DFT results

1. monoclinic Al2GaPd8 (C2/m): DFT-r2SCAN plasma energy ħω_p 5.13 eV, root-mean-square Fermi velocity 6.53 ×10⁵ m/s, λ × ρ_0 13.0 ×10⁻¹⁶ Ω m², plasma frequency along the direction where it is lowest 4.85 eV, maximum Drude plasma frequency 5.60 eV, figure of merit ρλ along the optimal transport axis 10.9 ×10⁻¹⁶ Ω m²
2. cubic Ga8Ag3 (Pm-3m): DFT-r2SCAN plasma energy ħω_p 6.41 eV, root-mean-square Fermi velocity 9.62 ×10⁵ m/s, λ × ρ_0 12.1 ×10⁻¹⁶ Ω m²
3. monoclinic Au5Pt2La4 (P2/m): DFT-r2SCAN plasma energy ħω_p 3.44 eV, root-mean-square Fermi velocity 4.21 ×10⁵ m/s, λ × ρ_0 18.7 ×10⁻¹⁶ Ω m², plasma frequency along the direction where it is lowest 3.21 eV, maximum Drude plasma frequency 3.63 eV, figure of merit ρλ along the optimal transport axis 16.1 ×10⁻¹⁶ Ω m²
4. monoclinic Ga4Cu2La3 (C2/m): DFT-r2SCAN plasma energy ħω_p 2.70 eV, root-mean-square Fermi velocity 3.23 ×10⁵ m/s, λ × ρ_0 24.6 ×10⁻¹⁶ Ω m², plasma frequency along the direction where it is lowest 1.83 eV, maximum Drude plasma frequency 3.38 eV, figure of merit ρλ along the optimal transport axis 16.5 ×10⁻¹⁶ Ω m²